DFT results

Ru2GeSi in P21, monoclinic, +2.4% biaxial strain in the (010) plane by DFT-r2SCAN -> lattice parameter along the a axis 4.891 Å, b 4.673 Å, lattice parameter c 4.909 Å, crystal density 8.966 g/cc, mean distance to the closest neighbouring atom 2.412 Å, min. Ru–1NN distance 2.405 Å
Mg3WN4 in C2/m, monoclinic by DFT-HSE06 -> atomic volume 12.1 Å^3/atom
Ta2FeIr2CoAl2 in P-4m2 by AM05 -> net spin moment 0.36 μB/atom
Ta2MoAl8Ni in P3m1, trigonal by PET-OMat-S (machine-learned potential) -> frequency of the lowest Γ-point optical mode (negative values denote imaginary frequencies) 92.47 cm-1